DFT results

According to WC, hcp Co (P63/mmc) (remark: doubtful) has a mean magnitude of the group velocity on the Fermi surface of 3.476 10⁵ m/s. At the r2SCAN level, a freestanding sheet of PtSe2 (platinum diselenide) shows a CBM depth below vacuum of 4.37 eV. According to r2SCAN+D3(BJ), RbC8 (rubidium graphite) (P6/mmm, no. 191) (ε_biax = -3% in the (0001) plane) (remark: doubtful) has a density of states N(E) averaged over approximately EF ± 0.2 eV of 0.209 states/eV per atom. According to PBEsol, ordered Ta0.25Nb0.75P (C2, no. 5) has a minimum optical phonon frequency ω_min at the Γ point (imaginary modes negative) of 140.9 cm⁻¹. At the rigid-ion Morse (force field) level, BaCaTiO4 (I4mm) shows a minimum optical phonon frequency ω_min at the Γ point (imaginary modes negative) of 92.06 cm⁻¹. At the rev-vdW-DF2 level, Sn4Si4C5Ge3 (P3m1, no. 156) (ε_biax = +2.25% in the (10-10) plane) shows a density of states N(E) averaged over approximately EF ± 0.4 eV of 0.149 states/eV per atom, an E(ε) − E(0) of 7.534 meV atom⁻¹ and a mean in-plane normal stress in the tension-positive convention of 2.852 GPa. According to WC, a sheet of VOBr has a density of states N(E) averaged over approximately EF ± 0.2 eV of 0.775 states/eV per atom, a spin polarization P close to the Fermi level of 99.81 % and a largest local spin magnetic moment μ_spin of 1.795 Bohr magnetons. At the r2SCAN level, Nb2SiAs (P63/mmc, no. 194) shows a density of states N(E) averaged over approximately EF ± 0.2 eV of 0.395 states/eV per atom. At the PBEsol level, WSe3 (tungsten triselenide) (P4/nmm, no. 129) shows an average volume per atom of 33.4 Å³ per atom. According to HSE06+D3(BJ), Na3VO4 (sodium orthovanadate) (I-42m, no. 121) (lattice fixed to that of Ag3VO4) has a theoretical band gap Eg of 5.57 eV. According to r2SCAN, RuNiGeSi (Pmn21) (-1% uniaxial strain along [100]) has an average volume per atom of 13.3 Å³ per atom. According to rVV10, HfVSi2 (Cmmm) (on the lattice of TiVSi2) has a DOS(EF) of 0.451 states/eV per atom and a mean magnitude of the group velocity on the Fermi surface of 4.227 10⁵ m/s. According to GW (G₀W₀@PBE), Mg2CdZnO4 (Pm, no. 6) (ε_biax = +1.6% in the (001) plane) has a theoretical band gap Eg of 2.37 eV. At the PBE level, delafossite copper tantalum nitride (R-3m, no. 166) ((10-10) biaxial strain, ε∥ = +1.6%, ε⊥ = 0) (remark: doubtful) shows a me* of 0.40 m_0. According to PET-OMat-S (machine-learned potential), ilmenite-type MnNiO3 (remark: not the ground state) has an average volume per atom of 9.9 Å³ per atom. At the PBE level, TaSi2C3 (P3m1) shows a density of states N(E) averaged over approximately EF ± 0.2 eV of 0.394 states/eV per atom.